Calculated properties

PBE predicts that a HfTiO<sub>4</sub>(100) slab [P-42<sub>1</sub>m] (9.3 Å film) has a conduction band minimum below the vacuum level of 4.46 eV.

PBE gives a 2D sheet of WMoO<sub>6</sub> [Pmn2<sub>1</sub>] (1 layer) (remark: doubtful) a conduction band minimum below the vacuum level of 6.99 eV.

PBE predicts that a ZrO<sub>2</sub>(100) slab [P4<sub>2</sub>/nmc] (7.2 Å film) has a conduction band minimum below the vacuum level of 2.32 eV. Experiment gives ZrO2 (phase not stated) an electron affinity of 2.07 eV.

PBE+D3 predicts that a MgZnO<sub>2</sub>(110) slab [P4/mmm] (4.2 Å film) has a conduction band minimum below the vacuum level of 3.00 eV.